{"formula": "ScZr2In", "sg": "P4/mmm, tetragonal", "xc": "r2SCAN", "absorption cross section per particle volume (C_abs/V) for a small sphere immersed in water, 400 to 700 nm [μm²/μm³]": 19, "absorption cross section per particle volume (C_abs/V) for a small sphere immersed in water, 700 to 1350 nm [μm²/μm³]": 4.1}
{"formula": "Ba2Ni3CuSi2", "sg": "P3m1, trigonal", "xc": "r2SCAN", "absorption cross section per particle volume (C_abs/V) for a small sphere immersed in water, 400 to 700 nm [μm²/μm³]": 28, "absorption cross section per particle volume (C_abs/V) for a small sphere immersed in water, 700 to 1350 nm [μm²/μm³]": 6.5}
{"formula": "germanium phosphide", "sg": "P-3m1, trigonal", "xc": "r²SCAN+rVV10", "absorption cross section per particle volume (C_abs/V) for a small sphere immersed in water, 400 to 700 nm [μm²/μm³]": 4.0, "absorption cross section per particle volume (C_abs/V) for a small sphere immersed in water, 700 to 1350 nm [μm²/μm³]": 0.16}
{"formula": "CoGa4", "sg": "R-3m, rhombohedral", "xc": "r2SCAN", "absorption cross section per particle volume (C_abs/V) for a small sphere immersed in water, 400 to 700 nm [μm²/μm³]": 9.6, "absorption cross section per particle volume (C_abs/V) for a small sphere immersed in water, 700 to 1350 nm [μm²/μm³]": 3.5}
{"formula": "Ni6Cu2N", "sg": "Fm-3m, cubic", "xc": "r2SCAN", "absorption cross section per particle volume (C_abs/V) for a small sphere immersed in water, 400 to 700 nm [μm²/μm³]": 17, "absorption cross section per particle volume (C_abs/V) for a small sphere immersed in water, 700 to 1350 nm [μm²/μm³]": 6.0}
{"formula": "Ni2Nb9S6", "sg": "P-62m, hexagonal", "xc": "r2SCAN", "absorption cross section per particle volume (C_abs/V) for a small sphere immersed in water, 400 to 700 nm [μm²/μm³]": 13, "absorption cross section per particle volume (C_abs/V) for a small sphere immersed in water, 700 to 1350 nm [μm²/μm³]": 4.3}
{"formula": "TmNiAl", "sg": "P-62m, hexagonal", "xc": "r2SCAN", "absorption cross section per particle volume (C_abs/V) for a small sphere immersed in water, 400 to 700 nm [μm²/μm³]": 15, "absorption cross section per particle volume (C_abs/V) for a small sphere immersed in water, 700 to 1350 nm [μm²/μm³]": 7.0}
{"formula": "Sr2AuIn6", "sg": "P-3m1", "xc": "r2SCAN", "absorption cross section per particle volume (C_abs/V) for a small sphere immersed in water, 400 to 700 nm [μm²/μm³]": 17, "absorption cross section per particle volume (C_abs/V) for a small sphere immersed in water, 700 to 1350 nm [μm²/μm³]": 3.6}
{"formula": "NbCoAl2", "sg": "P4/mmm", "xc": "r2SCAN", "absorption cross section per particle volume (C_abs/V) for a small sphere immersed in water, 400 to 700 nm [μm²/μm³]": 14, "absorption cross section per particle volume (C_abs/V) for a small sphere immersed in water, 700 to 1350 nm [μm²/μm³]": 5.8}
{"formula": "Ba2In3Sn2", "sg": "C2/m, monoclinic", "xc": "r2SCAN", "absorption cross section per particle volume (C_abs/V) for a small sphere immersed in water, 400 to 700 nm [μm²/μm³]": 13, "absorption cross section per particle volume (C_abs/V) for a small sphere immersed in water, 700 to 1350 nm [μm²/μm³]": 4.5}
{"formula": "Hf2Rh2Ag", "sg": "P4/mbm, tetragonal", "xc": "r2SCAN", "absorption cross section per particle volume (C_abs/V) for a small sphere immersed in water, 400 to 700 nm [μm²/μm³]": 16, "absorption cross section per particle volume (C_abs/V) for a small sphere immersed in water, 700 to 1350 nm [μm²/μm³]": 6.7}
{"formula": "Ti7VN8", "sg": "Fm-3m, cubic", "xc": "r2SCAN", "absorption cross section per particle volume (C_abs/V) for a small sphere immersed in water, 400 to 700 nm [μm²/μm³]": 40, "absorption cross section per particle volume (C_abs/V) for a small sphere immersed in water, 700 to 1350 nm [μm²/μm³]": 3.4}
{"formula": "YScAu4Zn2", "sg": "R-3m, rhombohedral", "xc": "r2SCAN", "absorption cross section per particle volume (C_abs/V) for a small sphere immersed in water, 400 to 700 nm [μm²/μm³]": 27, "absorption cross section per particle volume (C_abs/V) for a small sphere immersed in water, 700 to 1350 nm [μm²/μm³]": 4.0}
{"formula": "W2Rh5Pt", "sg": "Amm2, orthorhombic", "xc": "r2SCAN", "absorption cross section per particle volume (C_abs/V) for a small sphere immersed in water, 400 to 700 nm [μm²/μm³]": 5.5, "absorption cross section per particle volume (C_abs/V) for a small sphere immersed in water, 700 to 1350 nm [μm²/μm³]": 2.7}
{"formula": "TiPd3Be2", "sg": "P4/mmm, tetragonal", "xc": "r2SCAN", "absorption cross section per particle volume (C_abs/V) for a small sphere immersed in water, 400 to 700 nm [μm²/μm³]": 16, "absorption cross section per particle volume (C_abs/V) for a small sphere immersed in water, 700 to 1350 nm [μm²/μm³]": 4.7}
{"formula": "Ba3AlO", "sg": "Pm-3m, cubic", "xc": "r²SCAN+rVV10", "absorption cross section per particle volume (C_abs/V) for a small sphere immersed in water, 400 to 700 nm [μm²/μm³]": 29, "absorption cross section per particle volume (C_abs/V) for a small sphere immersed in water, 700 to 1350 nm [μm²/μm³]": 12}
{"formula": "YCu9In2", "sg": "R-3m, rhombohedral", "xc": "r2SCAN", "absorption cross section per particle volume (C_abs/V) for a small sphere immersed in water, 400 to 700 nm [μm²/μm³]": 18, "absorption cross section per particle volume (C_abs/V) for a small sphere immersed in water, 700 to 1350 nm [μm²/μm³]": 3.4}
{"formula": "Mg3Au2Ga", "sg": "Immm, orthorhombic", "xc": "r2SCAN", "absorption cross section per particle volume (C_abs/V) for a small sphere immersed in water, 400 to 700 nm [μm²/μm³]": 13, "absorption cross section per particle volume (C_abs/V) for a small sphere immersed in water, 700 to 1350 nm [μm²/μm³]": 2.3}
{"formula": "D03 Cu3Sn", "xc": "r2SCAN", "absorption cross section per particle volume (C_abs/V) for a small sphere immersed in water, 400 to 700 nm [μm²/μm³]": 13, "absorption cross section per particle volume (C_abs/V) for a small sphere immersed in water, 700 to 1350 nm [μm²/μm³]": 7.7}
{"formula": "DyCoSi2", "sg": "Cmcm, orthorhombic", "xc": "r2SCAN", "absorption cross section per particle volume (C_abs/V) for a small sphere immersed in water, 400 to 700 nm [μm²/μm³]": 16, "absorption cross section per particle volume (C_abs/V) for a small sphere immersed in water, 700 to 1350 nm [μm²/μm³]": 8.0}
{"formula": "Sr2Ir4GeAs3", "sg": "P-4m2, tetragonal", "xc": "r2SCAN", "absorption cross section per particle volume (C_abs/V) for a small sphere immersed in water, 400 to 700 nm [μm²/μm³]": 22, "absorption cross section per particle volume (C_abs/V) for a small sphere immersed in water, 700 to 1350 nm [μm²/μm³]": 6.0}
{"formula": "Sc2NiSn", "sg": "P2_1/m, monoclinic", "xc": "r2SCAN", "absorption cross section per particle volume (C_abs/V) for a small sphere immersed in water, 400 to 700 nm [μm²/μm³]": 17, "absorption cross section per particle volume (C_abs/V) for a small sphere immersed in water, 700 to 1350 nm [μm²/μm³]": 4.8}
{"formula": "CrFe4Rh5", "sg": "P4/mmm, tetragonal", "xc": "r2SCAN", "absorption cross section per particle volume (C_abs/V) for a small sphere immersed in water, 400 to 700 nm [μm²/μm³]": 9.5, "absorption cross section per particle volume (C_abs/V) for a small sphere immersed in water, 700 to 1350 nm [μm²/μm³]": 4.0}
{"formula": "Nb2RhIr", "sg": "P4/mmm, tetragonal", "xc": "r2SCAN", "absorption cross section per particle volume (C_abs/V) for a small sphere immersed in water, 400 to 700 nm [μm²/μm³]": 8.5, "absorption cross section per particle volume (C_abs/V) for a small sphere immersed in water, 700 to 1350 nm [μm²/μm³]": 5.8}